## wurtzite AlN (space group P63mc), vacancy of Al next to a vacancy of N, charge -1, spin 1/2, about Cs symmetry, nucleus: Al with 3 N at 1.82 to 1.84 Å, 3.37 Å from the atom with the most spin
PBEsol on HSE06 geometries results
quadrupole coupling eQVzz/h of ²⁷Al: 24.5 MHz
net spin on the atom (in its Voronoi cell): 0.172 electrons